C<sub>3</sub>H<sub>12</sub>AlN (space group R3m), at a pressure of 3 GPa / HISS / calculated smallest direct gap: 7.428 eV
BaVS3 (space group Pm-3m), at 6 GPa / LDA (remark: doubtful) / largest spin moment on one atom: 0.269 μB